| Compound | System | Method | Calculated E_gap [eV] |
|---|---|---|---|
| In | (111) film, about 9 Å thick, with W for the outermost In | PBE | 0.00 |